DFT (LDA) gives Ge5C7 (Cm) (-1.5% biaxial strain in the (010) plane) a near-Fermi-level density of states (DOS, window half-width ≈ 0.4 eV) of 0.140 states/eV per atom.
DFT-HSE06 gives W2S3Se (Pmc2_1) a computed band gap of 1.38 eV.
DFT-r2SCAN predicts that pyrite-type palladium diselenide (+3% biaxial strain in the (010) plane) has a near-Fermi-level density of states (DOS, window half-width ≈ 0.4 eV) of 0.552 states/eV per atom.
DFT-r2SCAN predicts that B1 yttrium monotelluride has an enthalpy of formation of -1.54 eV/atom.